{"compound": "m-HfO2", "system": "Nb–Y defect pair (Nb_Hf–Y_Hf), charge +1, spin 1/2, about C1 symmetry, nucleus: Hf with 7 O at 2.06 to 2.18 Å, 2.16 Å from the atom with the most spin", "method": "r2SCAN on HSE06 geometries", "remark": "the isotropic part lacks core polarization", "isotropic hyperfine coupling constant of ¹⁷⁷Hf [MHz]": -16.4, "¹⁷⁷Hf anisotropic hyperfine parameter b (A∥ = a + 2b) [MHz]": -0.53}